{"compound": "B2 HfRu(110) surface", "system": "6.8 Å film", "method": "DFT-PBEsol", "nearest-neighbor distance averaged over all atoms [angstrom]": 2.718, "geometric slab thickness excluding atomic radii [angstrom]": 4.518, "shortest interatomic distance [angstrom]": 2.668}